DFT-PBE gives InAlO3 (P63/mmc) a density of 5.61 g/cm³, an energy above competing phases of 34 meV/atom and a cohesive energy of 5.26 eV/atom. r²SCAN+rVV10 gives GaF3 (R-3c) a density of 4.73 g/cm³ and a cohesive energy of 4.37 eV/atom. As measured, it has a density of 4.47 g/cm³ (298 K) and a cohesive energy of 4.35 eV per atom (heats of formation). DFT (r2SCAN) gives TiNa₂O₃ (C2/c) a density of 3.60 g/cm³, an energy above competing phases of 6 meV/atom and a cohesive energy of 5.22 eV/atom. As measured, TiNa2O3 (phase not stated) has a density of 3.19 g/cm³. r²SCAN+D4 gives butter of arsenic (R3̄) a density of 2.42 g/cm³ and an energy above competing phases of 20 meV/atom. DFT (r2SCAN) predicts that Cs2TlSbI6 (C2/m) has a density of 4.54 g/cm³, an energy above competing phases of 18 meV/atom and a cohesive energy of 2.39 eV/atom. DFT-PBE gives AuHoSi (P6₃mc) a density of 10.59 g/cm³, an energy above competing phases of -63 meV/atom and a states at Fermi level of 0.38 per eV per atom. r²SCAN+rVV10 gives KPb2BiO6 (C2/m) a density of 6.48 g/cm³, an energy above competing phases of 132 meV/atom and a cohesive energy of 3.82 eV/atom. rev-vdW-DF2 predicts that SO₃Cl₂ (P2₁) has a density of 2.05 g/cm³ and an energy above competing phases of 114 meV/atom.